First-principles data

We ran HSE06 on r2SCAN+rVV10 geometries on Pbca HfO2 with 6.25% W on the cation sublattice and 3.12% of the cation sites left vacant for charge compensation (stress-free, one quasi-random Hf29W2O64 cell) (remark: not checked against measurements) and found that its energy referenced to the polar Pca21 structure is -5.3 meV per formula unit. We ran HSE06 ΔSCF on r2SCAN geometries on a Li–W defect pair (Li_Zn–W_In) in monoclinic InGaZnO4 [P2/m] (Ga and Zn ordered in rows, charge +2, on the In site with 6 O at 2.15 to 2.21 Å, atom: W with 6 O at 1.84 to 2.06 Å, part of the defect) (remark: such values missed their lab check, which had only other elements) and found that its ΔEB(W 4f) relative to W_Ga (q = +3) is -0.70 eV. When a W dopant on a Hf site (W_Hf) in cubic HfN [Fm-3m] (rich limits set by the pure elements or spontaneous vacancies, ignoring other compounds) is calculated with optB86b-vdW on r2SCAN geometries (remark: not checked against measurements), the W impurity formation energy in the Hf-rich limit, referenced to bulk W is 3.23 eV and the W impurity formation energy in the N-rich limit, referenced to bulk W is 1.57 eV. We ran RPBE on an epitaxial Re film lattice-matched in plane to bare Ta-terminated θ-TaN(0001) (remark: the same calculation in r2SCAN+rVV10 missed its lab check on wetting) and found that its differential formation energy per atom of monolayer 1, unstrained bulk metal reference (wetting if negative) is 0.24 eV, its energy per atom to add ML 2, referenced to strain-free bulk metal is -0.15 eV, its energy per atom to add ML 3, referenced to strain-free bulk metal is 0.27 eV, its change in surface energy on adding the first monolayer, relative to the bulk metal is 0.51 J/m² and its first-layer binding energy per atom with respect to isolated gas-phase atoms (positive if bound) is 6.81 eV. We ran DD-PBE0 on HSE06 geometries on interstitial H next to interstitial H in HfO2 [Pca21] (charge +1, spin 1/2, about C1 symmetry, nucleus: Hf with 7 O at 2.03 to 2.27 Å, 4.65 Å from the atom with the most spin) (remark: hardly checked against measurements for such a metal; this charge is never the stable one; the electron may be partly the host's own; the orbital term is left out, and may be large; the isotropic part lacks core polarization) and found that its isotropic hyperfine coupling constant of ¹⁷⁷Hf is 23.1 MHz and its axial part (A∥ − A_iso)/2 of the ¹⁷⁷Hf hyperfine tensor is 0.74 MHz. When a substitutional nitrogen impurity (N_O) in an amorphous oxide of In and Zn in the atomic ratio 2:1 (at an O site originally bonded to In at 2.05 Å, In at 2.10 Å, In at 2.20 Å, In at 2.34 Å) is calculated with r2SCAN (remark: a learned potential made the glass; not checked against measurements, and a related check on crystals missed; the RPA puts such levels lower in energy; one site in one model; in a larger cell the conduction band may take its electrons), the E_CBM - E(+/−) is -0.41 eV. We ran RPBE at r2SCAN's lattice on a N–H defect pair (N_O–H_i) in MgO (charge 0, C3v symmetry) and found that its d(H–N) at the defect is 1.018 Å and its H···O distance from the defect H atom to the nearest acceptor it points toward is 2.216 Å. We ran RPBE//rev-vdW-DF2 on the RhSi(011) surface reaction cyclo[CH(SiH3)CHCHCHCH]* → cyclo[CH(SiH2)CHCHCHCH]* + H* (MnP-type phase, silicon termination, unit cell with b < a < c) (remark: the barrier may be too low, as DFT didn't follow the whole path; it probably has a faster way to split) and found that its transition-state energy relative to the gas-phase reactant is -0.04 eV. When Cu-terminated θ-CuAl2(100) with a flat, clean surface (primitive surface cell) is calculated with r2SCAN, the top interlayer relaxation Δd12 (negative = contraction) is -27.1 %. When a free pair of neutral phosphorus and lead atoms (lowest electronic state found, classical scattering by the repulsive part of the potential, P striking Pb at rest, by laboratory energy) is calculated with scalar-relativistic r2SCAN (remark: not checked against measurements), the nuclear stopping cross section at 115 eV is 113 eV Å², the nuclear stopping cross section at 345 eV is 209 eV Å², the nuclear stopping cross section at 1149 eV is 375 eV Å² and the nuclear stopping cross section at 3448 eV is 567 eV Å². When the product complex of the gas-phase reaction WF6 + Si(OH)2(OSiH3)2 → W(OSi(OH)(OSiH3)2)F5 + HF (singlet; second reactant: a molecular model of a geminal silanol; surface modeled: silica) is calculated with ωB97M-V//ωB97X-D3(BJ) (remark: not checked against measurements), the enthalpy change from the free reactants at 298 K is -44.6 kJ mol⁻¹. We ran r2SCAN-D4//ωB97X-D3(BJ) on the O-loss channel forming AlCl⁻ in DEA to gaseous AlOCl (remark: not checked against measurements) and found that its thermochemical onset at 0 K is 4.23 eV. We ran rev-vdW-DF2//r2SCAN+rVV10 on tricarbonyl(trimethylenemethane)ruthenium adsorbed on a full inhibitor layer of butanal (bound by butanal → C4H7O* + ½ H2; 5.9 per nm²), less one molecule per cell, on bare Mo(110) surface (1.54 nm² cell) (remark: not checked against measurements) and found that its energy of molecular adsorption, with negative values meaning bound is -0.29 eV. We ran PBEsol (partly with r2SCAN force constants) + T-matrix and Boltzmann transport on arsenic vacancies in cubic BAs [F-43m] (charge +1, no free-carrier scattering, 1e20 defects/cm³) (remark: the same calculation in r2SCAN missed its lab check on dopants that give free carriers; from a small supercell, whose images affect the defect strongly; a lower structure may have been missed; this charge state may not be the stable one) and found that its reduction in lattice thermal conductivity at 300 K is 93 % and its excess thermal resistivity at 300 K is 10 m K/kW. We ran r2SCAN+rVV10//rev-vdW-DF2 on the surface reaction SiH2Cl2* → SiH2Cl* + Cl* on the Si-terminated IrSi(011) surface (axes b < a < c) (remark: the same calculation in rev-vdW-DF2 missed its lab check; no saddle was found on the path; further bonds break past the saddle) and found that its activation energy along the proposed path, from the adsorbed reactant is 0.03 eV and its E_max(proposed path) − E(gas-phase reactant) is -0.48 eV. We ran transition-state theory on r2SCAN+rVV10 on MoCl5 adsorbed on a full inhibitor layer of butanethiol (bound by BuSH + OH* → C4H9S* + H2O; 3.0 per nm²), less one molecule per cell, on hydroxylated monoclinic ZrO2(-111), with 4.5 bridging OH per nm² (1.33 nm² cell, gas at 10 Pa) (remark: not checked against measurements; with estimated vibrations) and found that its log10 of the equilibrium fractional coverage of the molecular (non-dissociated) precursor state at 400 °C, ignoring its reactions is 0.0.